Simulation summary

When tetragonal GeSi5 in I-4m2, #119 is calculated with PBEsol on HSE06 bands + SOC, the hole mobility parallel to the applied stress at 300 K is 926.1 cm²/Vs and the mean hole mobility transverse to the applied stress at 300 K is 943.3 cm²/Vs.
We ran PBEsol on HSE06 bands + SOC on gamma-P3N5 in Imm2, #44 and found that its hole mobility parallel to the applied stress at 300 K is 13.78 cm²/Vs.